Sn2RhCa (Cmcm) | DFT (r2SCAN) | optical reflectivity R at 450 nm: 43 % | optical reflectivity R at 550 nm: 44 % | optical reflectivity R at 633 nm: 45 % | optical reflectivity R at 650 nm: 45 %
AlPtRh (I4mm) | DFT (r2SCAN) | optical reflectivity R at 450 nm: 52 % | optical reflectivity R at 550 nm: 56 % | optical reflectivity R at 633 nm: 57 % | optical reflectivity R at 650 nm: 58 %
Pd16Se7 (I-43m) | DFT (r2SCAN) | optical reflectivity R at 450 nm: 40 % | optical reflectivity R at 550 nm: 46 % | optical reflectivity R at 633 nm: 50 % | optical reflectivity R at 650 nm: 51 %
Sc2Cs2Sb2S (I4/mmm) | r2SCAN+rVV10 | optical reflectivity R at 450 nm: 37 % | optical reflectivity R at 550 nm: 35 % | optical reflectivity R at 633 nm: 30 % | optical reflectivity R at 650 nm: 29 %
Ba5Pd2Ag (I4/mcm) | DFT (r2SCAN) | optical reflectivity R at 450 nm: 37 % | optical reflectivity R at 550 nm: 52 % | optical reflectivity R at 633 nm: 59 % | optical reflectivity R at 650 nm: 59 %
Au2Pd2Sr3Ge4 (Immm) | DFT (r2SCAN) | optical reflectivity R at 450 nm: 47 % | optical reflectivity R at 550 nm: 56 % | optical reflectivity R at 633 nm: 55 % | optical reflectivity R at 650 nm: 55 %
PtRhNiSc (Pmmm) | DFT (r2SCAN) | optical reflectivity R at 450 nm: 58 % | optical reflectivity R at 550 nm: 54 % | optical reflectivity R at 633 nm: 53 % | optical reflectivity R at 650 nm: 54 %
Zn6Au5Ag (Immm) | DFT (r2SCAN) | optical reflectivity R at 450 nm: 65 % | optical reflectivity R at 550 nm: 66 % | optical reflectivity R at 633 nm: 73 % | optical reflectivity R at 650 nm: 75 %
Pt2La3Ca (Pmc21) | DFT (r2SCAN) | optical reflectivity R at 450 nm: 38 % | optical reflectivity R at 550 nm: 53 % | optical reflectivity R at 633 nm: 60 % | optical reflectivity R at 650 nm: 61 %
La2TiIr3Si4 (P-4m2) | DFT (r2SCAN) | optical reflectivity R at 450 nm: 46 % | optical reflectivity R at 550 nm: 46 % | optical reflectivity R at 633 nm: 49 % | optical reflectivity R at 650 nm: 51 %
BiNi2Te (Pbcm) | DFT (r2SCAN) | optical reflectivity R at 450 nm: 48 % | optical reflectivity R at 550 nm: 54 % | optical reflectivity R at 633 nm: 66 % | optical reflectivity R at 650 nm: 67 %
AlTaNi2 (Fm-3m) | DFT (r2SCAN) | optical reflectivity R at 450 nm: 41 % | optical reflectivity R at 550 nm: 48 % | optical reflectivity R at 633 nm: 41 % | optical reflectivity R at 650 nm: 39 %